Calculated properties

monoclinic In$_4$S$_4$TeSe (No. 12) / GGA-PBEsol / lowest optical phonon at the zone centre (negative if imaginary) -63.02 cm⁻¹
Ga2AlBP4 (P3m1), +1.5% biaxial strain in the (10-10) plane / GFN1-xTB (tight binding) / energy relative to the unstrained cell 4.297 meV/atom / mean in-plane stress, positive in tension 2.287 GPa
In3GaSe2S2 (R3m), -1% biaxial strain in the (0001) plane / HSE06+D3(BJ) / computed smallest direct gap 1.702 eV / energy relative to the unstrained cell 1.666 meV/atom / mean in-plane stress, positive in tension -1.083 GPa
trigonal Pb$_2$HgZnS$_4$ (No. 156) / HSE06 (remark: without LO-TO splitting) / highest zone-center phonon 300 cm-1